First-principles data

At the r²SCAN level, B4PoO8 (C2/c) shows an effective hole mass along a direction tilted 15° from the normal to the a–b plane of 1.7 m0, a hole effective mass at 15° from the a axis of 4.3 m0 and a m*$_{h}$,b of 13 m0. According to r2SCAN+rVV10 shifted to the HSE06 gap, C$_{30}$H$_{14}$CuF$_{8}$O$_{4}$ (P$\bar{1}$, No. 2) has a photon energy at which the direct absorption coefficient reaches 1 μm⁻¹ of 4.08 eV, a theoretical offset of the absorption onset above the band gap of 0.34 eV, a photon energy at which the direct absorption coefficient reaches 10 μm⁻¹ of 4.58 eV, a direct optical absorption coefficient α at λ = 589 nm of 0.00 per μm and an ideal solar cell efficiency for a 0.5 μm thick absorber with direct absorption only of 0.0 %. According to r2SCAN+rVV10, RbK2AsCl6 (No. 146) has an electron effective mass of 2.20 m0. At the r²SCAN level, Ir2CuGa (Fm-3m) shows an E$_{f}$ of -0.16 eV/atom. At the r2SCAN+U+rVV10 level, K$_{2}$InVI$_{6}$ (R3, No. 146) shows a convex hull distance ΔE$_{hull}$ of 111 meV per atom, a crystal density of 4.30 g/cm3 and a formation energy per atom including spin-orbit coupling of -0.973 eV/atom. According to r2SCAN+U, BaAgCuF6 (C2) has a principal component of the electric field gradient at the copper site of -22.1 ×10²¹ V/m², a quadrupole asymmetry parameter for copper of 0.07, an absolute value of the nuclear quadrupole coupling constant of copper of 117 MHz and a highest-frequency Cu NQR line of 58.7 MHz. According to r²SCAN, Cs$_{2}$Mg(SeO$_{3}$)$_{2}$ (R$\bar{3}$m, No. 166) has a hole effective mass in the ab plane of 10 m0 and a c-axis hole mass m$_{h}$,c of 6.5 m0. According to r²SCAN, LaY2ScIn4 (R-3m) has a bulk modulus K of 60 GPa. At the r²SCAN level, V$_{2}$MoZn (P4/mmm, No. 123) (remark: metallic, and in good metals electrons carry most of the heat) shows a K/G of 1.76, a v$_{l}$ of 6.04 km s⁻¹, a speed of sound (transverse waves) of 3.44 km s⁻¹, a Debye sound velocity v$_{D}$ of 3.82 km s⁻¹, a T$_{D}$ of 470 K and a minimum lattice thermal conductivity of 1.2 W m⁻¹ K⁻¹. At the r²SCAN level, kappa-phase Zr$_{9}$Mo$_{4}$Ni shows a bare intraband plasma frequency ħω_p of 1.96 eV, a lowest bare plasma energy over all polarisations of 1.88 eV, a lowest bulk plasmon energy of 10.04 eV, a −Re(ε)/Im(ε) at a wavelength of 633 nm of 0.12, a solar-weighted absorptance of an optically thick sample of 37 % and a luminous transmittance of a 10 nm thick film of 17 %. According to r²SCAN, Ba2CaReO6 (Fm-3m) has an imaginary part of the interband dielectric function at 0.5 eV of 1.3, an imaginary part of the interband dielectric function at 0.75 eV of 0.20, an imaginary part of the interband dielectric function at 1 eV of 0.02, an imaginary part of the interband dielectric function at 1.25 eV of 0.00, an imaginary part of the interband dielectric function at 1.5 eV of 0.00 and an imaginary part of the interband dielectric function at 2 eV of 0.00. According to r2SCAN+rVV10, Sr$_{2}$ZnSbAs (P2$_{1}$/m, No. 11) has an absolute value of the nuclear quadrupole coupling constant of antimony of 102 MHz, a highest-frequency Sb NQR line of 28.3 MHz, a principal component of the electric field gradient at the arsenic site of -9.59 ×10²¹ V/m², a quadrupole asymmetry parameter for arsenic of 0.96, an absolute value of the nuclear quadrupole coupling constant of arsenic of 72.1 MHz and a highest-frequency As NQR line of 41.3 MHz. At the r2SCAN+rVV10 level, La$_{2}$ZnSe (Cmcm, No. 63) shows a principal component of the electric field gradient at the zinc site of 4.86 ×10²¹ V/m², a quadrupole asymmetry parameter for zinc of 0.58, an absolute value of the nuclear quadrupole coupling constant of zinc of 14.3 MHz, a highest-frequency Zn NQR line of 4.07 MHz, a principal component of the electric field gradient at the selenium site of 1.38 ×10²¹ V/m² and a quadrupole asymmetry parameter for selenium of 0.85. According to r2SCAN+rVV10, Y$_{2}$NiSb$_{4}$ (P$\bar{4}$m2, No. 115) has an E$_{f}$ of -0.86 eV/atom. At the r²SCAN level, LaMgPdCu (R3m, No. 160) shows a width of the photon-energy range with hyperbolic dispersion of 0.00 eV and a mean interband ε″ (800–2500 nm) of 27. At the r²SCAN level, HfPdGa (P$\bar{6}$2c, No. 190) shows a bare intraband plasma frequency ħω_p of 1.83 eV, a lowest bare plasma energy over all polarisations of 1.00 eV, a lowest bulk plasmon energy of 14.99 eV, a solar-weighted absorptance of an optically thick sample of 46 %, a luminous transmittance of a 10 nm thick film of 18 % and a width of the photon-energy range with hyperbolic dispersion of 0.00 eV.